Simulation summary

Compound	Space group	Theory	Result
ScAgGe	No. 189	DFT (r2SCAN)	computed band-gap energy 0.00 eV
Sc5OsPb3	P63/mcm	DFT (r2SCAN)	net magnetization 0.00 μ_B/atom
Li2NiMnO4	No. 3	r²SCAN+U	maximum local magnetic moment 2.77 μB; saturation magnetization 0.52 T; energy gain of the FM state over the most stable alternative spin configuration -5 meV per magnetic atom
CdAs2O6	C2/m	r²SCAN+rVV10	net magnetization 0.00 μ_B/atom